Simulation summary

Formula	Space group	System	Functional	Remark	Result
Fe2NiAl3	P4/mmm	-	r2SCAN	-	reflectivity at 589 nm 48.58 %; refractive index n (λ = 589 nm) 2.535; optical constant k at λ = 589 nm 2.688; refractive index n (λ = 193 nm) 2.369; optical constant k at λ = 193 nm 2.043
SrPdSb3	I4mm	-	HSE06	-	formation enthalpy -0.59 eV atom⁻¹
MgZn3Se3Te	Amm2	-	PBEsol+D3(BJ)	doubtful: it includes the strain energy of another functional's geometry	formation enthalpy -0.66 eV atom⁻¹
YAu4Ag2	I4/mmm	-	vdW-DF2	-	calculated band gap 0.00 eV
L12 TiPd3	-	biaxially strained by +1.2% in the (111) plane	r2SCAN	-	strain energy per atom 4.998 meV per atom; mean in-plane stress σ∥ (positive = tensile) 4.405 GPa
Mg2Ga	P-62c	external pressure of 8 GPa	r2SCAN	-	average DOS within approximately ±0.4 eV of the Fermi level 0.287 states/eV per atom
TaAl2	Fddd	-	r2SCAN	-	volume 16.5 Å3/atom
Ga5Al3Se7S	P3m1	+3% shear, axes [11-20] and [0001]	r2SCAN+D3(BJ)	-	electron effective mass 0.28 m₀